First-principles data

Task: estimate the Boltzmann equation in PET-MAD, on a structure that the potential relaxed and DFT didn't, with Ge's mass set to 178.5 result for Ba5Ge2W2O15 in P-3m1 (temperature: 300, mass of: Ge, mass: 178.5).
Answer: share of the lattice thermal conductivity that is tunnelling between modes at 300 K by the Boltzmann equation in a learned potential, with one element's mass changed 29.91 %, share of the heat-carrying phonons' scattering that is by four-phonon collisions at 300 K by the Boltzmann equation in a learned potential, with one element's mass changed 9.4 %, free path beyond which half of the heat is carried at 300 K by the Boltzmann equation in a learned potential, with one element's mass changed 8.2 nm, lattice thermal conductivity along a at 300 K by the Boltzmann equation in a learned potential, with one element's mass changed 2.57 W/(m K), lattice thermal conductivity along b at 300 K by the Boltzmann equation in a learned potential, with one element's mass changed 2.57 W/(m K) and lattice thermal conductivity along c at 300 K by the Boltzmann equation in a learned potential, with one element's mass changed 1.20 W/(m K)

Task: estimate the Boltzmann equation in PET-MAD, on a structure that the potential relaxed and DFT didn't, with As's mass set to 121.8 result for TaAsO₅ in P1̄ (temperature: 300, mass of: As, mass: 121.8).
Answer: share of the lattice thermal conductivity that is tunnelling between modes at 300 K by the Boltzmann equation in a learned potential, with one element's mass changed 2.00 %, share of the heat-carrying phonons' scattering that is by four-phonon collisions at 300 K by the Boltzmann equation in a learned potential, with one element's mass changed 3.0 %, free path beyond which half of the heat is carried at 300 K by the Boltzmann equation in a learned potential, with one element's mass changed 55.4 nm, lattice thermal conductivity along a at 300 K by the Boltzmann equation in a learned potential, with one element's mass changed 11.58 W/(m K), lattice thermal conductivity along b at 300 K by the Boltzmann equation in a learned potential, with one element's mass changed 12.86 W/(m K) and lattice thermal conductivity along c at 300 K by the Boltzmann equation in a learned potential, with one element's mass changed 18.93 W/(m K)

Task: estimate the Boltzmann equation in PET-OMat, on a structure that the potential relaxed and DFT didn't, with La's mass set to 209 result for LaMnGaO₅ in Pbam (temperature: 300, mass of: La, mass: 209.0).
Answer: share of the lattice thermal conductivity that is tunnelling between modes at 300 K by the Boltzmann equation in a learned potential, with one element's mass changed 11.74 %, share of the heat-carrying phonons' scattering that is by four-phonon collisions at 300 K by the Boltzmann equation in a learned potential, with one element's mass changed 4.6 %, free path beyond which half of the heat is carried at 300 K by the Boltzmann equation in a learned potential, with one element's mass changed 30.4 nm, lattice thermal conductivity along a at 300 K by the Boltzmann equation in a learned potential, with one element's mass changed 3.79 W/(m K), lattice thermal conductivity along b at 300 K by the Boltzmann equation in a learned potential, with one element's mass changed 3.85 W/(m K) and lattice thermal conductivity along c at 300 K by the Boltzmann equation in a learned potential, with one element's mass changed 4.60 W/(m K)

Task: estimate the Boltzmann equation in PET-MAD, on a structure that the potential relaxed and DFT didn't, with Lu's mass set to 98 result for Ba₃Lu₄O₉ in R3 (temperature: 300, mass of: Lu, mass: 98.0).
Answer: share of the lattice thermal conductivity that is tunnelling between modes at 300 K by the Boltzmann equation in a learned potential, with one element's mass changed 32.80 %, share of the heat-carrying phonons' scattering that is by four-phonon collisions at 300 K by the Boltzmann equation in a learned potential, with one element's mass changed 6.6 %, free path beyond which half of the heat is carried at 300 K by the Boltzmann equation in a learned potential, with one element's mass changed 9.3 nm, lattice thermal conductivity along a at 300 K by the Boltzmann equation in a learned potential, with one element's mass changed 1.41 W/(m K), lattice thermal conductivity along b at 300 K by the Boltzmann equation in a learned potential, with one element's mass changed 1.41 W/(m K) and lattice thermal conductivity along c at 300 K by the Boltzmann equation in a learned potential, with one element's mass changed 1.66 W/(m K)

Q: What does Boltzmann equation in PET-MAD, on a structure that the potential relaxed and DFT didn't, with Ga's mass set to 50.9 give for YGaO₃ in R3̄ (temperature: 300, mass of: Ga, mass: 50.9)?
A: The share of the lattice thermal conductivity that is tunnelling between modes at 300 K by the Boltzmann equation in a learned potential, with one element's mass changed is 10.47 %, the share of the heat-carrying phonons' scattering that is by four-phonon collisions at 300 K by the Boltzmann equation in a learned potential, with one element's mass changed is 4.3 %, the free path beyond which half of the heat is carried at 300 K by the Boltzmann equation in a learned potential, with one element's mass changed is 34.4 nm, the lattice thermal conductivity along a at 300 K by the Boltzmann equation in a learned potential, with one element's mass changed is 5.82 W/(m K), the lattice thermal conductivity along b at 300 K by the Boltzmann equation in a learned potential, with one element's mass changed is 5.82 W/(m K) and the lattice thermal conductivity along c at 300 K by the Boltzmann equation in a learned potential, with one element's mass changed is 5.62 W/(m K).

Task: estimate the Boltzmann equation in PET-MAD, on a structure that the potential relaxed and DFT didn't, with As's mass set to 209 result for La₃AsO₃ in C2/m (temperature: 300, mass of: As, mass: 209.0).
Answer: share of the lattice thermal conductivity that is tunnelling between modes at 300 K by the Boltzmann equation in a learned potential, with one element's mass changed 5.34 %, share of the heat-carrying phonons' scattering that is by four-phonon collisions at 300 K by the Boltzmann equation in a learned potential, with one element's mass changed 7.1 %, free path beyond which half of the heat is carried at 300 K by the Boltzmann equation in a learned potential, with one element's mass changed 26.1 nm, lattice thermal conductivity along a at 300 K by the Boltzmann equation in a learned potential, with one element's mass changed 2.99 W/(m K), lattice thermal conductivity along b at 300 K by the Boltzmann equation in a learned potential, with one element's mass changed 5.90 W/(m K) and lattice thermal conductivity along c at 300 K by the Boltzmann equation in a learned potential, with one element's mass changed 2.33 W/(m K)

Q: What does Boltzmann equation in PET-MAD, on a structure that the potential relaxed and DFT didn't, with Lu's mass set to 138.9 give for LaLuSc₂O₆ in Pmc2₁ (temperature: 300, mass of: Lu, mass: 138.9)?
A: The share of the lattice thermal conductivity that is tunnelling between modes at 300 K by the Boltzmann equation in a learned potential, with one element's mass changed is 30.00 %, the share of the heat-carrying phonons' scattering that is by four-phonon collisions at 300 K by the Boltzmann equation in a learned potential, with one element's mass changed is 7.0 %, the free path beyond which half of the heat is carried at 300 K by the Boltzmann equation in a learned potential, with one element's mass changed is 9.0 nm, the lattice thermal conductivity along a at 300 K by the Boltzmann equation in a learned potential, with one element's mass changed is 1.58 W/(m K), the lattice thermal conductivity along b at 300 K by the Boltzmann equation in a learned potential, with one element's mass changed is 2.32 W/(m K) and the lattice thermal conductivity along c at 300 K by the Boltzmann equation in a learned potential, with one element's mass changed is 1.79 W/(m K).

Q: What does Boltzmann equation in PET-MAD, on a structure that the potential relaxed and DFT didn't, with Mg's mass set to 45 give for Mg2SeS in P-4m2 (temperature: 300, mass of: Mg, mass: 45.0)?
A: The share of the lattice thermal conductivity that is tunnelling between modes at 300 K by the Boltzmann equation in a learned potential, with one element's mass changed is 0.36 %, the share of the heat-carrying phonons' scattering that is by four-phonon collisions at 300 K by the Boltzmann equation in a learned potential, with one element's mass changed is 9.9 %, the free path beyond which half of the heat is carried at 300 K by the Boltzmann equation in a learned potential, with one element's mass changed is 72.4 nm, the lattice thermal conductivity along a at 300 K by the Boltzmann equation in a learned potential, with one element's mass changed is 18.46 W/(m K), the lattice thermal conductivity along b at 300 K by the Boltzmann equation in a learned potential, with one element's mass changed is 18.46 W/(m K) and the lattice thermal conductivity along c at 300 K by the Boltzmann equation in a learned potential, with one element's mass changed is 15.21 W/(m K).

Q: What does Boltzmann equation in PET-OMat, on a structure that the potential relaxed and DFT didn't, with Al's mass set to 96 give for AlMoO3 in R3c (temperature: 300, grain: 20, mass of: Al, mass: 96.0)?
A: The share of the lattice thermal conductivity that is tunnelling between modes at 300 K by the Boltzmann equation in a learned potential, with one element's mass changed is 3.32 %, the share of the heat-carrying phonons' scattering that is by four-phonon collisions at 300 K by the Boltzmann equation in a learned potential, with one element's mass changed is 6.8 %, the free path beyond which half of the heat is carried at 300 K by the Boltzmann equation in a learned potential, with one element's mass changed is 51.7 nm, the lattice thermal conductivity along a at 300 K by the Boltzmann equation in a learned potential, with one element's mass changed is 10.49 W/(m K), the lattice thermal conductivity along b at 300 K by the Boltzmann equation in a learned potential, with one element's mass changed is 10.49 W/(m K) and the lattice thermal conductivity along c at 300 K by the Boltzmann equation in a learned potential, with one element's mass changed is 11.22 W/(m K).

Q: What does Boltzmann equation in PET-MAD, on a structure that the potential relaxed and DFT didn't, with Cu's mass set to 7 give for CuBe₂GaSe₄ in I4̄ (temperature: 300, mass of: Cu, mass: 7.0)?
A: The share of the lattice thermal conductivity that is tunnelling between modes at 300 K by the Boltzmann equation in a learned potential, with one element's mass changed is 0.25 %, the share of the heat-carrying phonons' scattering that is by four-phonon collisions at 300 K by the Boltzmann equation in a learned potential, with one element's mass changed is 7.7 %, the free path beyond which half of the heat is carried at 300 K by the Boltzmann equation in a learned potential, with one element's mass changed is 155.8 nm, the lattice thermal conductivity along a at 300 K by the Boltzmann equation in a learned potential, with one element's mass changed is 25.75 W/(m K), the lattice thermal conductivity along b at 300 K by the Boltzmann equation in a learned potential, with one element's mass changed is 25.75 W/(m K) and the lattice thermal conductivity along c at 300 K by the Boltzmann equation in a learned potential, with one element's mass changed is 23.01 W/(m K).

Task: estimate the Boltzmann equation in PET-MAD, on a structure that the potential relaxed and DFT didn't, with Ag's mass set to 30 result for MgAgP in F4̄3m (temperature: 300, mass of: Ag, mass: 30.0).
Answer: share of the lattice thermal conductivity that is tunnelling between modes at 300 K by the Boltzmann equation in a learned potential, with one element's mass changed 2.51 %, share of the heat-carrying phonons' scattering that is by four-phonon collisions at 300 K by the Boltzmann equation in a learned potential, with one element's mass changed 12.0 %, free path beyond which half of the heat is carried at 300 K by the Boltzmann equation in a learned potential, with one element's mass changed 27.7 nm, lattice thermal conductivity along a at 300 K by the Boltzmann equation in a learned potential, with one element's mass changed 5.30 W/(m K), lattice thermal conductivity along b at 300 K by the Boltzmann equation in a learned potential, with one element's mass changed 5.30 W/(m K) and lattice thermal conductivity along c at 300 K by the Boltzmann equation in a learned potential, with one element's mass changed 5.30 W/(m K)

Q: What does Boltzmann equation in PET-MAD, on a structure that the potential relaxed and DFT didn't, with Mg's mass set to 65.4 give for Mg₃P₂O₈ in P2₁/c (temperature: 300, mass of: Mg, mass: 65.4)?
A: The share of the lattice thermal conductivity that is tunnelling between modes at 300 K by the Boltzmann equation in a learned potential, with one element's mass changed is 6.00 %, the share of the heat-carrying phonons' scattering that is by four-phonon collisions at 300 K by the Boltzmann equation in a learned potential, with one element's mass changed is 7.0 %, the free path beyond which half of the heat is carried at 300 K by the Boltzmann equation in a learned potential, with one element's mass changed is 24.6 nm, the lattice thermal conductivity along a at 300 K by the Boltzmann equation in a learned potential, with one element's mass changed is 4.66 W/(m K), the lattice thermal conductivity along b at 300 K by the Boltzmann equation in a learned potential, with one element's mass changed is 3.92 W/(m K) and the lattice thermal conductivity along c at 300 K by the Boltzmann equation in a learned potential, with one element's mass changed is 5.94 W/(m K).

Q: What does Boltzmann equation in PET-OMat, on a structure that the potential relaxed and DFT didn't, with Be's mass set to 24.3 give for beryllium chromite in Fd3̄m (temperature: 300, mass of: Be, mass: 24.3)?
A: The share of the lattice thermal conductivity that is tunnelling between modes at 300 K by the Boltzmann equation in a learned potential, with one element's mass changed is 2.42 %, the share of the heat-carrying phonons' scattering that is by four-phonon collisions at 300 K by the Boltzmann equation in a learned potential, with one element's mass changed is 3.2 %, the free path beyond which half of the heat is carried at 300 K by the Boltzmann equation in a learned potential, with one element's mass changed is 71.7 nm, the lattice thermal conductivity along a at 300 K by the Boltzmann equation in a learned potential, with one element's mass changed is 23.61 W/(m K), the lattice thermal conductivity along b at 300 K by the Boltzmann equation in a learned potential, with one element's mass changed is 23.61 W/(m K) and the lattice thermal conductivity along c at 300 K by the Boltzmann equation in a learned potential, with one element's mass changed is 23.61 W/(m K).

Task: estimate the Boltzmann equation in PET-MAD, on a structure that the potential relaxed and DFT didn't, with Cs's mass set to 39.1 result for CsLiSc₂Si₄O₁₂ in C2/m (temperature: 300, mass of: Cs, mass: 39.1).
Answer: share of the lattice thermal conductivity that is tunnelling between modes at 300 K by the Boltzmann equation in a learned potential, with one element's mass changed 6.59 %, share of the heat-carrying phonons' scattering that is by four-phonon collisions at 300 K by the Boltzmann equation in a learned potential, with one element's mass changed 5.0 %, free path beyond which half of the heat is carried at 300 K by the Boltzmann equation in a learned potential, with one element's mass changed 14.7 nm, lattice thermal conductivity along a at 300 K by the Boltzmann equation in a learned potential, with one element's mass changed 12.24 W/(m K), lattice thermal conductivity along b at 300 K by the Boltzmann equation in a learned potential, with one element's mass changed 11.09 W/(m K) and lattice thermal conductivity along c at 300 K by the Boltzmann equation in a learned potential, with one element's mass changed 1.38 W/(m K)

Q: What does Boltzmann equation in PET-MAD, on a structure that the potential relaxed and DFT didn't, with Ge's mass set to 118.7 give for half-Heusler TiNiGe (temperature: 300, mass of: Ge, mass: 118.7)?
A: The share of the lattice thermal conductivity that is tunnelling between modes at 300 K by the Boltzmann equation in a learned potential, with one element's mass changed is 0.24 %, the share of the heat-carrying phonons' scattering that is by four-phonon collisions at 300 K by the Boltzmann equation in a learned potential, with one element's mass changed is 2.7 %, the free path beyond which half of the heat is carried at 300 K by the Boltzmann equation in a learned potential, with one element's mass changed is 70.8 nm, the lattice thermal conductivity along a at 300 K by the Boltzmann equation in a learned potential, with one element's mass changed is 20.85 W/(m K), the lattice thermal conductivity along b at 300 K by the Boltzmann equation in a learned potential, with one element's mass changed is 20.85 W/(m K) and the lattice thermal conductivity along c at 300 K by the Boltzmann equation in a learned potential, with one element's mass changed is 20.85 W/(m K).

Task: estimate the Boltzmann equation in PET-MAD, on a structure that the potential relaxed and DFT didn't, with Ga's mass set to 102.9 result for GaAlO₃ in P6₃/mmc (temperature: 300, mass of: Ga, mass: 102.9).
Answer: share of the lattice thermal conductivity that is tunnelling between modes at 300 K by the Boltzmann equation in a learned potential, with one element's mass changed 3.56 %, share of the heat-carrying phonons' scattering that is by four-phonon collisions at 300 K by the Boltzmann equation in a learned potential, with one element's mass changed 3.8 %, free path beyond which half of the heat is carried at 300 K by the Boltzmann equation in a learned potential, with one element's mass changed 12.9 nm, lattice thermal conductivity along a at 300 K by the Boltzmann equation in a learned potential, with one element's mass changed 13.56 W/(m K), lattice thermal conductivity along b at 300 K by the Boltzmann equation in a learned potential, with one element's mass changed 13.56 W/(m K) and lattice thermal conductivity along c at 300 K by the Boltzmann equation in a learned potential, with one element's mass changed 11.23 W/(m K)

Task: estimate the Boltzmann equation in PET-MAD, on a structure that the potential relaxed and DFT didn't, with Y's mass set to 138.9 result for LaYZn₂P₂O₂ in R3m (temperature: 300, mass of: Y, mass: 138.9).
Answer: share of the lattice thermal conductivity that is tunnelling between modes at 300 K by the Boltzmann equation in a learned potential, with one element's mass changed 2.55 %, share of the heat-carrying phonons' scattering that is by four-phonon collisions at 300 K by the Boltzmann equation in a learned potential, with one element's mass changed 7.1 %, free path beyond which half of the heat is carried at 300 K by the Boltzmann equation in a learned potential, with one element's mass changed 37.7 nm, lattice thermal conductivity along a at 300 K by the Boltzmann equation in a learned potential, with one element's mass changed 7.27 W/(m K), lattice thermal conductivity along b at 300 K by the Boltzmann equation in a learned potential, with one element's mass changed 7.27 W/(m K) and lattice thermal conductivity along c at 300 K by the Boltzmann equation in a learned potential, with one element's mass changed 3.31 W/(m K)

Q: What does Boltzmann equation in PET-MAD, on a structure that the potential relaxed and DFT didn't, with Zn's mass set to 24.3 give for MgZnSiO₄ in Imma (temperature: 300, grain: 20, mass of: Zn, mass: 24.3)?
A: The share of the lattice thermal conductivity that is tunnelling between modes at 300 K by the Boltzmann equation in a learned potential, with one element's mass changed is 4.45 %, the share of the heat-carrying phonons' scattering that is by four-phonon collisions at 300 K by the Boltzmann equation in a learned potential, with one element's mass changed is 5.9 %, the free path beyond which half of the heat is carried at 300 K by the Boltzmann equation in a learned potential, with one element's mass changed is 39.3 nm, the lattice thermal conductivity along a at 300 K by the Boltzmann equation in a learned potential, with one element's mass changed is 17.49 W/(m K), the lattice thermal conductivity along b at 300 K by the Boltzmann equation in a learned potential, with one element's mass changed is 18.88 W/(m K) and the lattice thermal conductivity along c at 300 K by the Boltzmann equation in a learned potential, with one element's mass changed is 18.69 W/(m K).

Task: estimate the Boltzmann equation in PET-MAD, on a structure that the potential relaxed and DFT didn't, with W's mass set to 127.6 result for WTe3O12 in R-3 (temperature: 300, mass of: W, mass: 127.6).
Answer: share of the lattice thermal conductivity that is tunnelling between modes at 300 K by the Boltzmann equation in a learned potential, with one element's mass changed 3.00 %, share of the heat-carrying phonons' scattering that is by four-phonon collisions at 300 K by the Boltzmann equation in a learned potential, with one element's mass changed 3.0 %, free path beyond which half of the heat is carried at 300 K by the Boltzmann equation in a learned potential, with one element's mass changed 63.5 nm, lattice thermal conductivity along a at 300 K by the Boltzmann equation in a learned potential, with one element's mass changed 28.84 W/(m K), lattice thermal conductivity along b at 300 K by the Boltzmann equation in a learned potential, with one element's mass changed 28.84 W/(m K) and lattice thermal conductivity along c at 300 K by the Boltzmann equation in a learned potential, with one element's mass changed 38.26 W/(m K)

Q: What does Boltzmann equation in PET-MAD, on a structure that the potential relaxed and DFT didn't, with Te's mass set to 209 give for lead tellurite in P4₁ (temperature: 300, mass of: Te, mass: 209.0)?
A: The share of the lattice thermal conductivity that is tunnelling between modes at 300 K by the Boltzmann equation in a learned potential, with one element's mass changed is 47.00 %, the share of the heat-carrying phonons' scattering that is by four-phonon collisions at 300 K by the Boltzmann equation in a learned potential, with one element's mass changed is 19.9 %, the free path beyond which half of the heat is carried at 300 K by the Boltzmann equation in a learned potential, with one element's mass changed is 3.5 nm, the lattice thermal conductivity along a at 300 K by the Boltzmann equation in a learned potential, with one element's mass changed is 0.65 W/(m K), the lattice thermal conductivity along b at 300 K by the Boltzmann equation in a learned potential, with one element's mass changed is 0.65 W/(m K) and the lattice thermal conductivity along c at 300 K by the Boltzmann equation in a learned potential, with one element's mass changed is 0.62 W/(m K).

Q: What does Boltzmann equation in PET-MAD, on a structure that the potential relaxed and DFT didn't, with Mo's mass set to 183.8 give for Zn₃MoN₄ in P4̄3m (temperature: 300, mass of: Mo, mass: 183.8)?
A: The share of the lattice thermal conductivity that is tunnelling between modes at 300 K by the Boltzmann equation in a learned potential, with one element's mass changed is 0.77 %, the share of the heat-carrying phonons' scattering that is by four-phonon collisions at 300 K by the Boltzmann equation in a learned potential, with one element's mass changed is 8.3 %, the free path beyond which half of the heat is carried at 300 K by the Boltzmann equation in a learned potential, with one element's mass changed is 168.8 nm, the lattice thermal conductivity along a at 300 K by the Boltzmann equation in a learned potential, with one element's mass changed is 49.40 W/(m K), the lattice thermal conductivity along b at 300 K by the Boltzmann equation in a learned potential, with one element's mass changed is 49.40 W/(m K) and the lattice thermal conductivity along c at 300 K by the Boltzmann equation in a learned potential, with one element's mass changed is 49.40 W/(m K).

Task: estimate the Boltzmann equation in PET-MAD, on a structure that the potential relaxed and DFT didn't, with F's mass set to 1 result for Na₃TeF in Pm3̄m (temperature: 300, mass of: F, mass: 1.0).
Answer: share of the lattice thermal conductivity that is tunnelling between modes at 300 K by the Boltzmann equation in a learned potential, with one element's mass changed 4.00 %, share of the heat-carrying phonons' scattering that is by four-phonon collisions at 300 K by the Boltzmann equation in a learned potential, with one element's mass changed 17.0 %, free path beyond which half of the heat is carried at 300 K by the Boltzmann equation in a learned potential, with one element's mass changed 10.4 nm, lattice thermal conductivity along a at 300 K by the Boltzmann equation in a learned potential, with one element's mass changed 3.21 W/(m K), lattice thermal conductivity along b at 300 K by the Boltzmann equation in a learned potential, with one element's mass changed 3.21 W/(m K) and lattice thermal conductivity along c at 300 K by the Boltzmann equation in a learned potential, with one element's mass changed 3.21 W/(m K)

Q: What does Boltzmann equation in PET-OMat, on a structure that the potential relaxed and DFT didn't, with Ga's mass set to 52 give for magnesium gallate in Fd3̄m (temperature: 300, mass of: Ga, mass: 52.0)?
A: The share of the lattice thermal conductivity that is tunnelling between modes at 300 K by the Boltzmann equation in a learned potential, with one element's mass changed is 4.66 %, the share of the heat-carrying phonons' scattering that is by four-phonon collisions at 300 K by the Boltzmann equation in a learned potential, with one element's mass changed is 2.7 %, the free path beyond which half of the heat is carried at 300 K by the Boltzmann equation in a learned potential, with one element's mass changed is 72.6 nm, the lattice thermal conductivity along a at 300 K by the Boltzmann equation in a learned potential, with one element's mass changed is 18.67 W/(m K), the lattice thermal conductivity along b at 300 K by the Boltzmann equation in a learned potential, with one element's mass changed is 18.67 W/(m K) and the lattice thermal conductivity along c at 300 K by the Boltzmann equation in a learned potential, with one element's mass changed is 18.67 W/(m K).

Task: estimate the Boltzmann equation in PET-MAD, on a structure that the potential relaxed and DFT didn't, with Mg's mass set to 112.4 result for Cu2MgGeTe4 in I-42m (temperature: 300, mass of: Mg, mass: 112.4).
Answer: share of the lattice thermal conductivity that is tunnelling between modes at 300 K by the Boltzmann equation in a learned potential, with one element's mass changed 1.50 %, share of the heat-carrying phonons' scattering that is by four-phonon collisions at 300 K by the Boltzmann equation in a learned potential, with one element's mass changed 14.0 %, free path beyond which half of the heat is carried at 300 K by the Boltzmann equation in a learned potential, with one element's mass changed 114.3 nm, lattice thermal conductivity along a at 300 K by the Boltzmann equation in a learned potential, with one element's mass changed 6.17 W/(m K), lattice thermal conductivity along b at 300 K by the Boltzmann equation in a learned potential, with one element's mass changed 6.17 W/(m K) and lattice thermal conductivity along c at 300 K by the Boltzmann equation in a learned potential, with one element's mass changed 5.50 W/(m K)

Task: estimate the Boltzmann equation in PET-OMat, on a structure that the potential relaxed and DFT didn't, with Rh's mass set to 192.2 result for NdRhTe in F4̄3m (temperature: 300, mass of: Rh, mass: 192.2).
Answer: share of the lattice thermal conductivity that is tunnelling between modes at 300 K by the Boltzmann equation in a learned potential, with one element's mass changed 4.64 %, share of the heat-carrying phonons' scattering that is by four-phonon collisions at 300 K by the Boltzmann equation in a learned potential, with one element's mass changed 11.5 %, free path beyond which half of the heat is carried at 300 K by the Boltzmann equation in a learned potential, with one element's mass changed 8.8 nm, lattice thermal conductivity along a at 300 K by the Boltzmann equation in a learned potential, with one element's mass changed 1.70 W/(m K), lattice thermal conductivity along b at 300 K by the Boltzmann equation in a learned potential, with one element's mass changed 1.70 W/(m K) and lattice thermal conductivity along c at 300 K by the Boltzmann equation in a learned potential, with one element's mass changed 1.70 W/(m K)

Task: estimate the Boltzmann equation in PET-MAD, on a structure that the potential relaxed and DFT didn't, with K's mass set to 133 result for CsKHfO3 in Pnma (temperature: 300, mass of: K, mass: 133.0).
Answer: share of the lattice thermal conductivity that is tunnelling between modes at 300 K by the Boltzmann equation in a learned potential, with one element's mass changed 14.00 %, share of the heat-carrying phonons' scattering that is by four-phonon collisions at 300 K by the Boltzmann equation in a learned potential, with one element's mass changed 11.0 %, free path beyond which half of the heat is carried at 300 K by the Boltzmann equation in a learned potential, with one element's mass changed 4.0 nm, lattice thermal conductivity along a at 300 K by the Boltzmann equation in a learned potential, with one element's mass changed 0.79 W/(m K), lattice thermal conductivity along b at 300 K by the Boltzmann equation in a learned potential, with one element's mass changed 0.95 W/(m K) and lattice thermal conductivity along c at 300 K by the Boltzmann equation in a learned potential, with one element's mass changed 2.58 W/(m K)

Task: estimate the Boltzmann equation in PET-MAD, on a structure that the potential relaxed and DFT didn't, with Sb's mass set to 92.9 result for aluminum antimonate in I4₁md (temperature: 300, mass of: Sb, mass: 92.9).
Answer: share of the lattice thermal conductivity that is tunnelling between modes at 300 K by the Boltzmann equation in a learned potential, with one element's mass changed 1.95 %, share of the heat-carrying phonons' scattering that is by four-phonon collisions at 300 K by the Boltzmann equation in a learned potential, with one element's mass changed 2.2 %, free path beyond which half of the heat is carried at 300 K by the Boltzmann equation in a learned potential, with one element's mass changed 57.4 nm, lattice thermal conductivity along a at 300 K by the Boltzmann equation in a learned potential, with one element's mass changed 25.68 W/(m K), lattice thermal conductivity along b at 300 K by the Boltzmann equation in a learned potential, with one element's mass changed 25.68 W/(m K) and lattice thermal conductivity along c at 300 K by the Boltzmann equation in a learned potential, with one element's mass changed 33.90 W/(m K)

Q: What does Boltzmann equation in PET-MAD, on a structure that the potential relaxed and DFT didn't, with Ag's mass set to 6.9 give for AgCu₂TaSe₄ in P4̄2m (temperature: 300, mass of: Ag, mass: 6.9)?
A: The share of the lattice thermal conductivity that is tunnelling between modes at 300 K by the Boltzmann equation in a learned potential, with one element's mass changed is 2.01 %, the share of the heat-carrying phonons' scattering that is by four-phonon collisions at 300 K by the Boltzmann equation in a learned potential, with one element's mass changed is 30.9 %, the free path beyond which half of the heat is carried at 300 K by the Boltzmann equation in a learned potential, with one element's mass changed is 83.4 nm, the lattice thermal conductivity along a at 300 K by the Boltzmann equation in a learned potential, with one element's mass changed is 4.00 W/(m K), the lattice thermal conductivity along b at 300 K by the Boltzmann equation in a learned potential, with one element's mass changed is 4.00 W/(m K) and the lattice thermal conductivity along c at 300 K by the Boltzmann equation in a learned potential, with one element's mass changed is 2.50 W/(m K).